Relaxed structures from a DFT study of H2O2 adsorbed on Mo(110) precovered with 10.7 O per nm²

They can include metastable forms and reference structures, such as a clean host or a free molecule. Learned potentials proposed many of the starting structures, and made any amorphous part.

A slab (H2Mo64O14), relaxed in rev-vdW-DF2 with the first 32 atoms held:
80
Lattice="10.9074 0 0 -3.6358 10.2836 0 0 0 22.5" pbc="T T F"
Mo 0 0 6
Mo 2.727 0 6
Mo 5.454 0 6
Mo 8.181 0 6
Mo -0.909 2.571 6
Mo 1.818 2.571 6
Mo 4.545 2.571 6
Mo 7.272 2.571 6
Mo -1.818 5.142 6
Mo 0.909 5.142 6
Mo 3.636 5.142 6
Mo 6.363 5.142 6
Mo -2.727 7.713 6
Mo 0 7.713 6
Mo 2.727 7.713 6
Mo 5.454 7.713 6
Mo 0.909 1.285 8.226
Mo 3.636 1.285 8.226
Mo 6.363 1.285 8.226
Mo 9.089 1.285 8.226
Mo 0 3.856 8.226
Mo 2.727 3.856 8.226
Mo 5.454 3.856 8.226
Mo 8.181 3.856 8.226
Mo -0.909 6.427 8.226
Mo 1.818 6.427 8.226
Mo 4.545 6.427 8.226
Mo 7.272 6.427 8.226
Mo -1.818 8.998 8.226
Mo 0.909 8.998 8.226
Mo 3.636 8.998 8.226
Mo 6.363 8.998 8.226
Mo 7.281 2.567 10.442
Mo -3.61 10.266 10.425
Mo -0.873 2.548 10.455
Mo 1.87 2.534 10.462
Mo 4.586 2.535 10.5
Mo -1.797 5.125 10.454
Mo 0.932 5.11 10.477
Mo 3.667 5.118 10.486
Mo 6.394 5.126 10.488
Mo -2.72 7.711 10.479
Mo 0.009 7.69 10.456
Mo 2.726 7.696 10.48
Mo 5.458 7.704 10.486
Mo -0.882 10.263 10.461
Mo 1.838 10.265 10.487
Mo 4.554 10.259 10.461
Mo 9.201 1.275 12.516
Mo 0.152 3.817 12.647
Mo -1.83 8.899 12.642
Mo 1.043 1.237 12.715
Mo 3.712 1.208 12.723
Mo 6.593 1.295 12.7
Mo 2.9 3.806 12.72
Mo 5.628 3.823 12.729
Mo 8.365 3.825 12.724
Mo -0.83 6.354 12.708
Mo 1.905 6.362 12.727
Mo 4.629 6.37 12.745
Mo 7.359 6.355 12.716
Mo 0.864 8.914 12.741
Mo 6.342 8.949 12.715
Mo 3.606 8.938 12.755
O 10.407 0.399 13.819
O 4.229 2.822 13.873
O 1.434 2.854 13.865
O 7.018 2.874 13.91
O 0.475 5.395 13.876
O 3.226 5.433 13.916
O 5.954 5.447 13.921
O 8.697 5.404 13.911
O -0.556 7.994 13.889
O 2.195 7.969 13.924
O 4.964 8.026 13.92
O 7.691 8.039 13.871
O 4.411 0.071 14.268
O 7.101 0.092 14.345
H 5.205 0.164 14.843
H 7.843 0.181 14.974

A slab (H2Mo64O14), relaxed in rev-vdW-DF2 with the first 32 atoms held:
80
Lattice="10.9074 0 0 -3.6358 10.2836 0 0 0 22.5" pbc="T T F"
Mo 0 0 6
Mo 2.727 0 6
Mo 5.454 0 6
Mo 8.181 0 6
Mo -0.909 2.571 6
Mo 1.818 2.571 6
Mo 4.545 2.571 6
Mo 7.272 2.571 6
Mo -1.818 5.142 6
Mo 0.909 5.142 6
Mo 3.636 5.142 6
Mo 6.363 5.142 6
Mo -2.727 7.713 6
Mo 0 7.713 6
Mo 2.727 7.713 6
Mo 5.454 7.713 6
Mo 0.909 1.285 8.226
Mo 3.636 1.285 8.226
Mo 6.363 1.285 8.226
Mo 9.089 1.285 8.226
Mo 0 3.856 8.226
Mo 2.727 3.856 8.226
Mo 5.454 3.856 8.226
Mo 8.181 3.856 8.226
Mo -0.909 6.427 8.226
Mo 1.818 6.427 8.226
Mo 4.545 6.427 8.226
Mo 7.272 6.427 8.226
Mo -1.818 8.998 8.226
Mo 0.909 8.998 8.226
Mo 3.636 8.998 8.226
Mo 6.363 8.998 8.226
Mo 5.425 0.002 10.45
Mo 1.877 2.531 10.448
Mo 7.292 2.573 10.437
Mo -0.942 10.277 10.441
Mo 8.156 0.007 10.48
Mo -0.874 2.533 10.486
Mo 4.595 2.535 10.469
Mo -1.738 5.149 10.46
Mo 0.988 5.116 10.488
Mo 3.706 5.127 10.48
Mo 6.431 5.141 10.474
Mo -2.72 7.714 10.477
Mo 0.02 7.715 10.485
Mo 2.747 7.712 10.488
Mo 5.461 7.71 10.469
Mo 7.246 10.271 10.45
Mo 0.342 3.77 12.64
Mo 0.719 1.096 12.721
Mo 3.38 1.197 12.679
Mo 6.151 1.177 12.731
Mo 8.861 1.29 12.659
Mo 3.173 3.864 12.688
Mo 5.871 3.866 12.705
Mo 8.548 3.928 12.665
Mo 1.954 6.321 12.745
Mo -0.754 6.352 12.739
Mo 4.702 6.37 12.746
Mo 7.411 6.393 12.737
Mo -1.881 8.901 12.664
Mo 0.811 8.927 12.657
Mo 3.533 8.921 12.673
Mo 6.264 8.924 12.712
O 1.839 2.53 13.65
O 4.635 2.479 13.683
O 7.444 2.532 13.719
O 10.177 0.367 13.88
O 0.554 5.34 13.899
O 3.304 5.43 13.948
O 6.032 5.444 13.946
O 8.758 5.443 13.943
O -0.539 8.038 13.895
O 2.146 8.036 13.897
O 4.845 8.056 13.917
O 7.653 8.067 13.907
O 6.23 0.464 14.919
H 1.566 9.218 15.366
O 1.318 10.18 15.418
H 6.317 1.266 15.484

A slab (H2Mo64O14), relaxed in rev-vdW-DF2 with the first 32 atoms held:
80
Lattice="10.9074 0 0 -3.6358 10.2836 0 0 0 22.5" pbc="T T F"
Mo 0 0 6
Mo 2.727 0 6
Mo 5.454 0 6
Mo 8.181 0 6
Mo -0.909 2.571 6
Mo 1.818 2.571 6
Mo 4.545 2.571 6
Mo 7.272 2.571 6
Mo -1.818 5.142 6
Mo 0.909 5.142 6
Mo 3.636 5.142 6
Mo 6.363 5.142 6
Mo -2.727 7.713 6
Mo 0 7.713 6
Mo 2.727 7.713 6
Mo 5.454 7.713 6
Mo 0.909 1.285 8.226
Mo 3.636 1.285 8.226
Mo 6.363 1.285 8.226
Mo 9.089 1.285 8.226
Mo 0 3.856 8.226
Mo 2.727 3.856 8.226
Mo 5.454 3.856 8.226
Mo 8.181 3.856 8.226
Mo -0.909 6.427 8.226
Mo 1.818 6.427 8.226
Mo 4.545 6.427 8.226
Mo 7.272 6.427 8.226
Mo -1.818 8.998 8.226
Mo 0.909 8.998 8.226
Mo 3.636 8.998 8.226
Mo 6.363 8.998 8.226
Mo 1.861 2.535 10.443
Mo 2.742 7.702 10.446
Mo -0.94 10.277 10.43
Mo 7.222 10.274 10.439
Mo 5.426 0.004 10.49
Mo 8.145 0.011 10.51
Mo 4.594 2.544 10.46
Mo -0.862 2.561 10.482
Mo 7.325 2.567 10.474
Mo -1.73 5.149 10.471
Mo 0.989 5.121 10.48
Mo 3.704 5.125 10.469
Mo 6.448 5.144 10.467
Mo -2.711 7.71 10.473
Mo 0.023 7.722 10.477
Mo 5.457 7.698 10.467
Mo 0.654 1.063 12.665
Mo 3.294 1.193 12.675
Mo 0.381 3.788 12.676
Mo 3.128 3.843 12.654
Mo 5.875 3.883 12.658
Mo 8.583 3.935 12.741
Mo -0.732 6.366 12.714
Mo 1.978 6.353 12.728
Mo 4.703 6.37 12.742
Mo 7.423 6.382 12.741
Mo -1.884 8.905 12.658
Mo 0.812 8.92 12.664
Mo 3.555 8.877 12.698
Mo 6.303 8.886 12.688
Mo 5.981 1.218 12.847
Mo 8.663 1.253 12.765
O 1.808 2.486 13.65
O 4.585 2.498 13.659
O 7.323 2.662 13.715
O 7.283 0.198 13.911
O 10.119 0.381 13.861
O 0.595 5.409 13.902
O 3.311 5.41 13.918
O 6.048 5.45 13.942
O 2.122 8.02 13.892
O 4.9 8.013 13.922
O -0.552 8.051 13.889
O 7.667 8.053 13.905
O 8.772 5.527 13.975
O -0.941 3.368 14.651
H 9.941 2.537 15.169
H -0.978 4.155 15.241

A slab (H2Mo64O14), relaxed in rev-vdW-DF2 with the first 32 atoms held:
80
Lattice="10.9074 0 0 -3.6358 10.2836 0 0 0 22.5" pbc="T T F"
Mo 0 0 6
Mo 2.727 0 6
Mo 5.454 0 6
Mo 8.181 0 6
Mo -0.909 2.571 6
Mo 1.818 2.571 6
Mo 4.545 2.571 6
Mo 7.272 2.571 6
Mo -1.818 5.142 6
Mo 0.909 5.142 6
Mo 3.636 5.142 6
Mo 6.363 5.142 6
Mo -2.727 7.713 6
Mo 0 7.713 6
Mo 2.727 7.713 6
Mo 5.454 7.713 6
Mo 0.909 1.285 8.226
Mo 3.636 1.285 8.226
Mo 6.363 1.285 8.226
Mo 9.089 1.285 8.226
Mo 0 3.856 8.226
Mo 2.727 3.856 8.226
Mo 5.454 3.856 8.226
Mo 8.181 3.856 8.226
Mo -0.909 6.427 8.226
Mo 1.818 6.427 8.226
Mo 4.545 6.427 8.226
Mo 7.272 6.427 8.226
Mo -1.818 8.998 8.226
Mo 0.909 8.998 8.226
Mo 3.636 8.998 8.226
Mo 6.363 8.998 8.226
Mo 1.86 2.541 10.443
Mo 6.4 5.161 10.429
Mo -0.892 10.266 10.443
Mo 5.448 0.007 10.501
Mo 8.16 0.008 10.477
Mo 4.592 2.525 10.501
Mo 7.278 2.535 10.488
Mo -0.865 2.557 10.488
Mo -1.771 5.12 10.469
Mo 0.96 5.114 10.46
Mo 3.684 5.124 10.465
Mo -2.705 7.707 10.466
Mo 0.014 7.682 10.451
Mo 2.728 7.705 10.479
Mo 5.464 7.716 10.464
Mo 7.267 10.278 10.452
Mo 5.736 3.99 12.629
Mo -1.805 8.872 12.639
Mo 0.938 1.05 12.669
Mo 3.525 1.182 12.692
Mo 0.196 3.758 12.661
Mo 8.341 3.839 12.661
Mo 2.892 3.868 12.693
Mo -0.742 6.301 12.745
Mo 1.933 6.389 12.666
Mo 7.405 6.393 12.69
Mo 4.649 6.471 12.713
Mo 0.878 8.938 12.709
Mo 6.399 8.936 12.706
Mo 3.638 8.987 12.691
Mo 9.012 1.256 12.764
Mo 6.196 1.526 13.338
O 4.449 2.763 13.695
O 1.552 2.732 13.777
O 9.646 2.903 13.833
O 7.656 0.321 13.884
O 10.425 0.306 13.872
O 8.736 5.431 13.88
O 3.232 5.474 13.879
O 5.978 5.521 13.902
O -0.491 7.946 13.884
O 2.202 8.001 13.869
O 7.741 8.038 13.891
O 4.971 8.093 13.904
O 4.642 0.186 14.2
H 4.521 0.095 15.167
O 6.472 2.068 15.185
H 5.954 2.845 15.471

A slab (H2Mo64O14), relaxed in rev-vdW-DF2 with the first 32 atoms held:
80
Lattice="10.9074 0 0 -3.6358 10.2836 0 0 0 22.5" pbc="T T F"
Mo 0 0 6
Mo 2.727 0 6
Mo 5.454 0 6
Mo 8.181 0 6
Mo -0.909 2.571 6
Mo 1.818 2.571 6
Mo 4.545 2.571 6
Mo 7.272 2.571 6
Mo -1.818 5.142 6
Mo 0.909 5.142 6
Mo 3.636 5.142 6
Mo 6.363 5.142 6
Mo -2.727 7.713 6
Mo 0 7.713 6
Mo 2.727 7.713 6
Mo 5.454 7.713 6
Mo 0.909 1.285 8.226
Mo 3.636 1.285 8.226
Mo 6.363 1.285 8.226
Mo 9.089 1.285 8.226
Mo 0 3.856 8.226
Mo 2.727 3.856 8.226
Mo 5.454 3.856 8.226
Mo 8.181 3.856 8.226
Mo -0.909 6.427 8.226
Mo 1.818 6.427 8.226
Mo 4.545 6.427 8.226
Mo 7.272 6.427 8.226
Mo -1.818 8.998 8.226
Mo 0.909 8.998 8.226
Mo 3.636 8.998 8.226
Mo 6.363 8.998 8.226
Mo 1.842 2.522 10.431
Mo -0.911 10.281 10.428
Mo 5.459 0.011 10.457
Mo -0.866 2.545 10.486
Mo 4.529 2.573 10.469
Mo 7.266 2.559 10.48
Mo -1.765 5.116 10.507
Mo 0.957 5.116 10.476
Mo 3.668 5.133 10.464
Mo 6.385 5.138 10.466
Mo -2.695 7.683 10.488
Mo 0.012 7.715 10.492
Mo 2.741 7.702 10.482
Mo 5.46 7.716 10.465
Mo 4.555 10.268 10.462
Mo 7.26 10.263 10.457
Mo 6.346 1.274 12.59
Mo 0.232 3.707 12.641
Mo 8.31 3.845 12.642
Mo 1.927 6.444 12.64
Mo 0.899 0.987 12.693
Mo 3.57 1.283 12.651
Mo 9.057 1.254 12.739
Mo 2.874 4.017 12.701
Mo 7.381 6.389 12.731
Mo 4.699 6.458 12.704
Mo -1.817 8.899 12.652
Mo 6.369 8.907 12.718
Mo 0.847 8.993 12.657
Mo 5.658 3.89 12.793
Mo -0.727 6.277 12.849
Mo 3.601 9.026 12.755
O 1.935 2.49 13.655
O 4.974 2.281 13.795
O 9.651 2.933 13.825
O 10.392 0.285 13.916
O 7.585 0.426 13.908
O 8.652 5.396 13.932
O 3.218 5.55 13.891
O 5.981 5.47 13.937
O -0.496 8.038 13.916
O 7.737 8.028 13.902
O 2.152 8.073 13.858
O 4.929 8.082 13.934
O 0.075 5.484 14.881
H -0.806 5.176 15.222
H 0.212 7.295 15.494
O 0.494 6.448 15.933

A slab (Mo64O12), relaxed in rev-vdW-DF2 with the first 32 atoms held:
76
Lattice="10.9074 0 0 -3.6358 10.2836 0 0 0 22.5" pbc="T T F"
Mo 0 0 6
Mo 2.727 0 6
Mo 5.454 0 6
Mo 8.181 0 6
Mo -0.909 2.571 6
Mo 1.818 2.571 6
Mo 4.545 2.571 6
Mo 7.272 2.571 6
Mo -1.818 5.142 6
Mo 0.909 5.142 6
Mo 3.636 5.142 6
Mo 6.363 5.142 6
Mo -2.727 7.713 6
Mo 0 7.713 6
Mo 2.727 7.713 6
Mo 5.454 7.713 6
Mo 0.909 1.285 8.226
Mo 3.636 1.285 8.226
Mo 6.363 1.285 8.226
Mo 9.089 1.285 8.226
Mo 0 3.856 8.226
Mo 2.727 3.856 8.226
Mo 5.454 3.856 8.226
Mo 8.181 3.856 8.226
Mo -0.909 6.427 8.226
Mo 1.818 6.427 8.226
Mo 4.545 6.427 8.226
Mo 7.272 6.427 8.226
Mo -1.818 8.998 8.226
Mo 0.909 8.998 8.226
Mo 3.636 8.998 8.226
Mo 6.363 8.998 8.226
Mo 1.869 2.532 10.442
Mo 7.285 2.565 10.449
Mo -0.941 10.275 10.44
Mo 1.788 10.28 10.444
Mo 8.164 0.004 10.478
Mo -0.88 2.535 10.49
Mo 4.578 2.539 10.457
Mo -1.742 5.144 10.469
Mo 0.988 5.117 10.489
Mo 3.704 5.129 10.482
Mo 6.428 5.138 10.474
Mo -2.717 7.712 10.474
Mo 0.023 7.714 10.488
Mo 2.751 7.717 10.494
Mo 5.462 7.709 10.469
Mo 7.247 10.27 10.45
Mo 0.336 3.763 12.641
Mo 0.73 1.098 12.711
Mo 3.391 1.195 12.667
Mo 6.15 1.202 12.667
Mo 8.853 1.283 12.688
Mo 3.174 3.876 12.689
Mo 5.857 3.888 12.714
Mo 8.551 3.941 12.686
Mo 1.951 6.331 12.749
Mo -0.745 6.366 12.739
Mo 4.704 6.38 12.744
Mo 7.415 6.4 12.737
Mo -1.875 8.905 12.664
Mo 0.818 8.942 12.675
Mo 3.522 8.945 12.689
Mo 6.268 8.92 12.704
O 1.853 2.533 13.638
O 4.673 2.445 13.665
O 7.447 2.495 13.674
O 10.181 0.364 13.863
O 0.556 5.336 13.89
O 3.306 5.439 13.946
O 6.04 5.46 13.947
O 8.766 5.454 13.944
O -0.535 8.044 13.896
O 2.153 8.028 13.877
O 4.846 8.066 13.914
O 7.658 8.071 13.903
